{"formula": "AuInTe2", "sg": "I-42m", "case": "(001) surface, 20.7 Å film", "xc": "HSE06", "mean nearest-neighbour (NN) spacing [Å]": 2.646, "closest atom–atom distance [Å]": 2.569}
{"formula": "BiSbSeTe₂", "sg": "R3m, #160", "case": "2D form, 2 ML", "xc": "rev-vdW-DF2", "mean nearest-neighbour (NN) spacing [Å]": 3.000, "thickness t measured between outermost atomic centres [Å]": 17.16, "mean interlayer distance [Å]": 9.615}
{"formula": "Al₂GaB₂As₅", "sg": "R3m, #160", "case": "(112̄0) face, t_film = 3.8 Å", "xc": "r²SCAN", "mean nearest-neighbour (NN) spacing [Å]": 2.190, "z_max − z_min of the slab's atomic positions [Å]": 2.902, "closest atom–atom distance [Å]": 1.953}
{"formula": "CoAl6Ge2", "sg": "P-62m", "case": "(10-10) surface, 5.7 Å film", "xc": "r²SCAN", "mean nearest-neighbour (NN) spacing [Å]": 2.497, "z_max − z_min of the slab's atomic positions [Å]": 4.309, "closest atom–atom distance [Å]": 2.440}
{"formula": "Co₅MoTi₆", "sg": "Immm, #71", "case": "(0 0 1) face, t_film = 6.3 Å", "xc": "PBEsol", "mean nearest-neighbour (NN) spacing [Å]": 2.493, "z_max − z_min of the slab's atomic positions [Å]": 4.264, "closest atom–atom distance [Å]": 2.385}
{"formula": "Ga₂Co₄Mn₂C", "case": "(101)-oriented film, ~8 Å thick, indexed on the ordered crystal's axes, outermost Co replaced by Ni", "xc": "PBEsol", "mean nearest-neighbour (NN) spacing [Å]": 2.025, "thickness t measured between outermost atomic centres [Å]": 6.872, "nearest-neighbour separation between a substitutional atom and the host film [Å]": 1.882}
{"formula": "Zr₂N₂O", "sg": "I4/mmm, #139", "case": "(1 0 0) face, t_film = 6.0 Å", "xc": "HSE06", "mean nearest-neighbour (NN) spacing [Å]": 2.018, "z_max − z_min of the slab's atomic positions [Å]": 4.084, "closest atom–atom distance [Å]": 1.959}
{"formula": "Ag₂LaLiP₂", "case": "(101̄0)-oriented film, ~15 Å thick, indexed on the ordered crystal's axes, outermost Ag replaced by Cu", "xc": "PBEsol", "mean nearest-neighbour (NN) spacing [Å]": 2.510, "thickness t measured between outermost atomic centres [Å]": 14.97, "nearest-neighbour separation between a substitutional atom and the host film [Å]": 2.176}
{"formula": "Mo4BSi", "sg": "P4/mcc", "case": "(110) surface, 8.1 Å film", "xc": "r²SCAN", "mean nearest-neighbour (NN) spacing [Å]": 2.334, "z_max − z_min of the slab's atomic positions [Å]": 7.285, "closest atom–atom distance [Å]": 2.297}
{"formula": "CsIBr₂", "sg": "R3̄m, #166", "case": "(112̄0) face, t_film = 16.1 Å", "xc": "HSE06", "mean nearest-neighbour (NN) spacing [Å]": 2.978, "z_max − z_min of the slab's atomic positions [Å]": 13.69, "closest atom–atom distance [Å]": 2.696}
{"formula": "Zr₄HfN", "sg": "P1̄, #2", "case": "(1 1 0) face, t_film = 3.7 Å", "xc": "r²SCAN", "mean nearest-neighbour (NN) spacing [Å]": 2.303, "z_max − z_min of the slab's atomic positions [Å]": 2.821, "closest atom–atom distance [Å]": 2.147}
{"formula": "CuCd2GaS4", "sg": "Cm", "case": "(010) surface, 9.7 Å film", "xc": "r²SCAN", "mean nearest-neighbour (NN) spacing [Å]": 2.311, "z_max − z_min of the slab's atomic positions [Å]": 8.734, "closest atom–atom distance [Å]": 2.197}
{"formula": "SnAg₅Sc₆", "case": "(001)-oriented film, approximately 7 Å thick, {110} in cubic notation, with cadmium replacing the outermost silver", "xc": "PBEsol", "mean nearest-neighbour (NN) spacing [Å]": 2.941, "thickness t measured between outermost atomic centres [Å]": 5.131, "nearest-neighbour separation between a substitutional atom and the host film [Å]": 2.935}
{"formula": "In₃Pt₂RhLa₃", "sg": "P6̄2m, #189", "case": "(101̄0) face, t_film = 19.9 Å", "xc": "r²SCAN", "mean nearest-neighbour (NN) spacing [Å]": 2.889, "z_max − z_min of the slab's atomic positions [Å]": 18.48, "closest atom–atom distance [Å]": 2.751}
{"formula": "Zn₃BeSe₄", "sg": "R3m, #160", "case": "(112̄0) face, t_film = 5.8 Å", "xc": "HSE06", "mean nearest-neighbour (NN) spacing [Å]": 2.326, "z_max − z_min of the slab's atomic positions [Å]": 4.362, "closest atom–atom distance [Å]": 2.151}
{"formula": "TiCo3", "sg": "P63/mmc", "case": "(10-10) surface, 10.9 Å film", "xc": "r²SCAN", "remark": "doubtful", "mean nearest-neighbour (NN) spacing [Å]": 2.442, "z_max − z_min of the slab's atomic positions [Å]": 9.879, "closest atom–atom distance [Å]": 2.299}